{"compound": "W (110), bare", "system": "MoCl5 adsorbed on a full inhibitor layer of CF3C2H4SH (bound by CF3C2H4SH → C3H4SF3* + ½ H2; 6.1 per nm²), in-plane cell area 1.48 nm²", "method": "r²SCAN+rVV10", "shortest distance from the molecule's Mo to an inhibitor's F [Å]": 3.55, "precursor Mo height relative to the top of the undisturbed layer (highest heavy atom) [Å]": 3.3, "adsorbate net charge from Bader analysis [e]": -0.13}